DFT results

[HSE06 with spin–orbit coupling] melilite-type Sr2ZnGe2OS6, CB electrons: highest power factor over relaxation time (300 K) = 3.6 ×10¹⁰ W/(m K² s), highest power factor over relaxation time (600 K) = 11 ×10¹⁰ W/(m K² s), highest power factor over relaxation time (900 K) = 20 ×10¹⁰ W/(m K² s)